- CdI2-type zirconium(IV) selenide: r²SCAN+rVV10 with HSE06 band edges n type limit below conduction band -1.15 eV
- BeZnSi2P4(001) slab [I-4], a half layer of P termination above ZnSi, from the bulk band edges: HSE ionization energy 6.2 eV
- YMo2SbO9 [C2/c]: r²SCAN calculated least direct gap 3.49 eV, calculated band gap with spin-orbit coupling 3.44 eV
- In7GaO12 [C2/c], N on O's site, site 8f at 0.1 0.13 0.74: r²SCAN with HSE06 band edges transition level above valence band (+3/+2) 1.15 eV, transition level below conduction band (+3/+2) 1.51 eV, transition level above valence band (0/-1) 1.91 eV, transition level below conduction band (0/-1) 0.75 eV
- SnS2 (tin(IV) sulfide) [Fd-3m], Sn self-interstitial (Sn_i), in the growth that favours it most: r²SCAN with HSE06 band edges (remark: further charges may be stable) formation energy with Fermi level in mid gap -0.06 eV
- Chevrel phase YbMo6Se8(01-12) slab, Se termination above a half layer of Se and Mo: r²SCAN work function 5.1 eV
- SrZr4(AsO4)6(10-14) slab [R-3], O termination above Zr2O2: r²SCAN outer atoms move out from slab middle (O) -0.05 Å
- Chevrel-phase Mo3S4, dilute-limit Mn incorporation: r²SCAN (remark: it replaces Mo; with a chemical potential of 0.0 eV for the replaced atom) heat of solution from its element 0.17 eV